{"formula": "perovskite SrTiO3 supercell of 8 formula units with 2 Ti replaced by Nb and 1 Sr removed", "case": "lowest-energy configuration found, zero stress, space group P2, pseudocubic axes with a ≤ b ≤ c", "xc": "PBEsol", "remark": "the same calculation in PBEsol on the r2SCAN+rVV10 structure missed its lab check", "electronic dielectric constant along a": 6.08, "ε^∞_bb": 6.12, "ε∞ along c": 5.84}
{"formula": "monoclinic ZrO2", "sg": "P21/c", "case": "interstitial Na, in the growth that favours it most, with chemical potentials relative to the elements of -0.1 eV for Na", "xc": "r²SCAN with HSE06 band edges + a polaron self-interaction correction", "remark": "a lower state may be missing; not checked against measurements", "E_form at the VBM (q = 0) [eV]": 2.86}